DFT results

formula; case; method; remark; energy of the initial state relative to the neutral dangling bond alone, H2 in the gas and an electron at the conduction edge of In0.5Ga0.5As [eV]; energy of the transition state relative to the neutral dangling bond alone, H2 in the gas and an electron at the conduction edge of In0.5Ga0.5As [eV]; energy of the final state relative to the neutral dangling bond alone, H2 in the gas and an electron at the conduction edge of In0.5Ga0.5As [eV]
dangling bond on an As atom back-bonded to one As, one Ga and one In, near the interface between Al2O3 and In0.5Ga0.5As(001) terminated by As; 1.4 Å into the In0.5Ga0.5As from interface 2, the lower As-terminated (001) face of In0.5Ga0.5As against Al2O3, total charge -1, reaction: As-H + H in a bond of the channel → bare As + H2; r²SCAN; "one path at one site in one model; the bonds that change differ from those named; not checked against measurements"; -0.13; 1.08; -0.16